{"compound": "Y2In2S", "space_group": "R-3m", "system": "+1% biaxial strain in the (0001) plane", "method": "OFR2", "DOS near EF (about ±0.2 eV) [states/eV per atom]": 0.625}
{"compound": "NbAg4", "space_group": "I4/m", "system": "-3% biaxial strain in the (001) plane, other dimensions held", "method": "DFT-HSE06", "DOS near EF (about ±0.2 eV) [states/eV per atom]": 0.601, "strain energy Es [meV per atom]": 26.87, "half-trace of the in-plane stress tensor (compression negative) [GPa]": -9.121}
{"compound": "BaHgZn2Ga", "space_group": "Imm2", "system": "at 2 gigapascals", "method": "r2SCAN+SOC", "DOS near EF (about ±0.2 eV) [states/eV per atom]": 0.501}
{"compound": "Ru3Zn", "space_group": "Pmmm", "method": "HISS", "DOS near EF (about ±0.2 eV) [states/eV per atom]": 0.551, "avg. Fermi velocity vF [10⁵ m/s]": 5.991}